| Formula | Symmetry | Functional | Result |
|---|---|---|---|
| cubic antiperovskite Ni3ZnN | - | DFT (r2SCAN) | reflectance at 450 nm 32 %; reflectance at 550 nm 39 %; reflectance at 633 nm 45 %; reflectance at 650 nm 45 % |
| Ti3V3Pd2 | R32 | DFT (r2SCAN) | volume 15.1 Å3/atom |
| NaCaHCl2 | P4/nmm | DFT (r2SCAN) | Ca–H nearest-neighbor distance 2.32 Å; Na–Cl nearest-neighbor distance 2.72 Å |
| La4RuSn2 | C2/m | DFT (r2SCAN) | elastic stiffness C44 31.3 GPa; elastic stiffness C55 18.2 GPa; elastic stiffness C66 11.7 GPa; elastic stiffness C15 -2.3 GPa; elastic stiffness C25 -3.1 GPa; elastic stiffness C35 -6.1 GPa |